Computed values

Compound; Space group; Method; Result
monoclinic potassium lithium tungsten fluoride KLiWF₆; C2/c, #15; r2SCAN+U; "hole effective mass mh* at 3° from [100] 20 m_e; effective mass of holes in the b direction 42 m_e"
monoclinic Ba₃O₁₆PbS₄; Pm, #6; r²SCAN; "effective mass of holes in the b direction 13 m_e; effective hole mass along a direction tilted 17° from the normal to the b–c plane 17 m_e; hole eff. mass (17° from c) 35 m_e"
C13H14CdCl2N2; P2/c; r2SCAN+rVV10; "effective mass of holes in the b direction 0.89 m_e; mh* along a 1.9 m_e"
orthorhombic cadmium protactinium plutonium oxide Cd₂PaPuO₈; Cmmm, #65; r²SCAN; "mh* along a 0.78 m_e; mh* along c 5.8 m_e; effective mass of holes in the b direction 29 m_e"